When Ti4GeB2P in P-6m2 is calculated with PET-OMat-S (machine-learned potential), the ΔE_f is -0.69 eV per atom.